Task: estimate the MACE-MPA-0 (machine-learned potential) result for the (11-20) face of ZrTaC2 (space group R-3m) (thickness t = 4.8 Å).
Answer: surface energy σ 3.2 J m⁻²

Task: estimate the PET-OMat-S (machine-learned potential) result for the (1 0 0) face of β-Sn (space group I41/amd) (thickness t = 17.5 Å).
Answer: surface energy σ 0.4 J m⁻²
In the lab, Sn (I41/amd) shows a mean surface energy of 0.673 J/m² (at melting point, in vacuum, zero creep).

Task: estimate the PET-MAD-S 1.6 (machine-learned potential) result for the (010) surface of InGa2Al2As5 (space group Cm) (6.2 Å film).
Answer: surface energy σ 0.8 J m⁻²

Q: What does WC give for the (0 1 0) face of TiSi (space group Cmmm) (thickness t = 18.8 Å) (remark: doubtful: it includes the strain energy of another functional's geometry)?
A: The surface energy σ is 1.4 J m⁻².

Q: What does r2SCAN meta-GGA give for the (0001) face of α-Ti (thickness t = 16.2 Å)?
A: The surface energy σ is 2.2 J m⁻².
As measured, Ti (P63/mmc) has a mean surface energy of 1.7 J/m².

Task: estimate the PW91 result for the (0 0 1) face of rock-salt ScSb (thickness t = 5.9 Å) (remark: doubtful: it includes the strain energy of another functional's geometry).
Answer: surface energy σ 0.5 J m⁻²

Task: estimate the DFT (PBEsol) result for the (11-20) face of Ga2CO (space group R3m) (thickness t = 8.2 Å).
Answer: surface energy σ 1.3 J m⁻²

Task: estimate the PW91 result for the (11-20) face of ordered Mg0.5Cd0.5S (space group P3m1) (thickness t = 8.2 Å) (remark: doubtful: it includes the strain energy of another functional's geometry).
Answer: surface energy σ 0.4 J m⁻²

Task: estimate the PET-OMat-S (machine-learned potential) result for the (1 0 0) face of SrAgSF (space group P4/nmm) (thickness t = 8.1 Å).
Answer: surface energy σ 0.6 J m⁻²

Q: What does PET-OMat-S (machine-learned potential) give for the (1 0 0) face of orthorhombic MgGeN2 (space group Pna21) (thickness t = 11.0 Å)?
A: The surface energy σ is 1.6 J m⁻².

Task: estimate the PET-MAD-S 1.6+D3(BJ) (machine-learned potential) result for the (0 0 1) face of B20 RuGe (thickness t = 9.6 Å).
Answer: surface energy σ 2.3 J m⁻²

Task: estimate the MACE-MPA-0 (machine-learned potential) result for the (001) surface of ReCoSi2 (space group P21) (14.0 Å film).
Answer: surface energy σ 2.5 J m⁻²